{"formula": "bare Cu(111) surface", "case": "surface Cu atom (bonded to 9 Cu, and to Ge of the adsorbate; level with the adsorbate-free surface's top heavy atom; one of 2 alike) beside intact adsorbed Ge2H6, coverage = 1.14/nm2", "xc": "r2SCAN ΔSCF on r2SCAN+rVV10 geometries", "remark": "its lab check passed, but had no case like this; partly dissociated, with a bond stretched by over 18%; at best metastable, as a reacted form is lower", "Cu 2p3/2 BE (vs. EF, one-point calibration to experiment) [eV]": 932.62, "Cu 2p3/2 binding energy shift relative to the substrate peak [eV]": -0.18, "initial-state contribution to the Cu 2p3/2 core-level shift relative to the substrate peak [eV]": -0.33, "final-state (screening) contribution to the Cu 2p3/2 binding energy shift from the substrate line [eV]": 0.15}